First-principles data

Task: estimate the ωB97X-D3(BJ) result for gaseous MeNHNH2⁺ (doublet, cation of: methylhydrazine).
Answer: ZPE 2.214 eV

Task: estimate the ωB97X-D3(BJ) result for gaseous BH2Me (name: methylborane).
Answer: ZPE 1.524 eV, harmonic wavenumber of the lowest-frequency vibration 173 1/cm and highest ν_harm 3153 1/cm

Q: What does ωB97X-D3(BJ) give for gaseous GaH(NMe3) (name: hydrido(trimethylamine)gallium)?
A: The ZPE is 3.480 eV.

Q: What does ωB97X-D3(BJ) give for gaseous 1,3-C4F6⁻ (doublet, anion of: hexafluoro-1,3-butadiene)?
A: The ZPE is 0.952 eV.

Q: What does ωB97X-D3(BJ) give for gaseous SiClI3 (name: chlorotriiodosilane)?
A: The ZPE is 0.140 eV, the harmonic wavenumber of the lowest-frequency vibration is 71 1/cm and the highest ν_harm is 587 1/cm.

Task: estimate the ωB97X-D3(BJ) result for gaseous OsCl3⁻ (quintet, anion of: osmium trichloride).
Answer: ZPE 0.066 eV

Q: What does ωB97X-D3(BJ) give for gaseous W(CO)2(NH3)⁺ (quartet, cation of: amminedicarbonyltungsten)?
A: The ZPE is 1.498 eV.

Task: estimate the ωB97X-D3(BJ) result for gaseous SnMe3I⁺ (doublet, cation of: iodotrimethyltin).
Answer: ZPE 2.981 eV

Q: What does ωB97X-D3(BJ) give for gaseous AlCl2(StBu)⁻ (doublet, anion of: (tert-butanethiolato)dichloroaluminium)?
A: The ZPE is 3.461 eV.

Q: What does ωB97X-D3(BJ) give for gaseous FeCpH⁻ (quartet, anion of: (cyclopentadienyl)hydridoiron)?
A: The ZPE is 2.362 eV.

Task: estimate the ωB97X-D3(BJ) result for gaseous SiF2(OSiMe3)⁺ (singlet, rearranged, cation of: difluoro(trimethylsiloxo)silicon).
Answer: ZPE 3.345 eV

Task: estimate the ωB97X-D3(BJ) result for gaseous GaMe(NMe2)⁻ (singlet, anion of: (dimethylamido)(methyl)gallium).
Answer: ZPE 3.124 eV

Q: What does ωB97X-D3(BJ) give for gaseous RuBr(CO)4⁺ (singlet, cation of: bromotetracarbonylruthenium)?
A: The ZPE is 0.967 eV.

Q: What does ωB97X-D3(BJ) give for gaseous CdH (name: cadmium monohydride)?
A: The ZPE is 0.091 eV and the ω_e is 1467 1/cm.

Q: What does ωB97X-D3(BJ) give for gaseous La(CF3)2 (name: bis(trifluoromethyl)lanthanum) (remark: the neutral has a lower form)?
A: The ZPE is 0.596 eV.

Task: estimate the ωB97X-D3(BJ) result for gaseous ZrCp(NH2) (name: amido(cyclopentadienyl)zirconium).
Answer: ZPE 2.929 eV

Task: estimate the ωB97X-D3(BJ) result for gaseous HfCl2(OMe)2⁻ (doublet, anion of: dichlorodimethoxohafnium).
Answer: ZPE 2.292 eV

Q: What does ωB97X-D3(BJ) give for gaseous Pd(CO)4 (name: tetracarbonylpalladium)?
A: The ZPE is 0.792 eV.

Q: What does ωB97X-D3(BJ) give for gaseous ZrMe (name: methylzirconium) (remark: a ground state's spin is unsure)?
A: The ZPE is 0.890 eV, the harmonic wavenumber of the lowest-frequency vibration is 322 1/cm and the highest ν_harm is 3100 1/cm.

Q: What does ωB97X-D3(BJ) give for gaseous Zr(MeCp)2⁻ (quartet, anion of: bis(methylcyclopentadienyl)zirconium)?
A: The ZPE is 6.045 eV.

Task: estimate the ωB97X-D3(BJ) result for gaseous GaMe(OMe)⁺ (singlet, cation of: methoxo(methyl)gallium).
Answer: ZPE 2.141 eV

Q: What does ωB97X-D3(BJ) give for gaseous BF3(NHMe2)⁺ (doublet, in loosely held pieces, cation of: (dimethylamine)trifluoroboron)?
A: The ZPE is 2.828 eV.

Task: estimate the ωB97X-D3(BJ) result for gaseous Al(EtCp) (name: (ethylcyclopentadienyl)aluminium).
Answer: ZPE 3.850 eV

Q: What does ωB97X-D3(BJ) give for gaseous RhMe(CO)3⁺ (doublet, cation of: tricarbonyl(methyl)rhodium)?
A: The ZPE is 1.664 eV.

Q: What does ωB97X-D3(BJ) give for gaseous SnH3(vinyl) (name: trihydrido(vinyl)tin)?
A: The ZPE is 1.706 eV.

Q: What does ωB97X-D3(BJ) give for gaseous SiH(NEt2)⁺ (doublet, cation of: (diethylamido)hydridosilicon)?
A: The ZPE is 4.035 eV.

Task: estimate the ωB97X-D3(BJ) result for gaseous HCS (name: thioformyl radical).
Answer: ZPE 0.325 eV

Task: estimate the ωB97X-D3(BJ) result for gaseous TiCl2(NH3)⁻ (doublet, anion of: amminedichlorotitanium) (remark: a ground state's spin is unsure).
Answer: ZPE 1.057 eV, harmonic wavenumber of the lowest-frequency vibration 58 1/cm and highest ν_harm 3460 1/cm

Q: What does ωB97X-D3(BJ) give for gaseous FeCp(SiH3)(CO)2⁻ (doublet, anion of: dicarbonyl(cyclopentadienyl)(silyl)iron)?
A: The ZPE is 3.379 eV.

Task: estimate the ωB97X-D3(BJ) result for gaseous OsOCl3⁺ (triplet, cation of: trichlorooxoosmium).
Answer: ZPE 0.206 eV, harmonic wavenumber of the lowest-frequency vibration 101 1/cm and highest ν_harm 1091 1/cm

Q: What does ωB97X-D3(BJ) give for gaseous Si(NH2)(NMe2)2⁻ (singlet, anion of: amidobis(dimethylamido)silicon)?
A: The ZPE is 5.158 eV.

Task: estimate the ωB97X-D3(BJ) result for gaseous GeMe3I (name: iodotrimethylgermane).
Answer: ZPE 3.034 eV